DFT results

| Crystal | Case | Functional | Remark | lg(A/s⁻¹) for the forward reaction of the adsorbed reactant, T = 250 °C | log10 of the first-order rate constant for reaction of the adsorbed species, in s⁻¹, at 250 °C |
|---|---|---|---|---|---|
| bare Ru(0001) | reaction SiMe3(NHSiMe3) → hmds* + H* (by N-H scission; SiMe3(NHSiMe3) = hexamethyldisilazane), 1.01 nm² cell, gas at 10 Pa | transition-state theory on r2SCAN+rVV10 | this method missed its lab check on sticking probabilities; with estimated vibrations | 10.6 | 3.0 |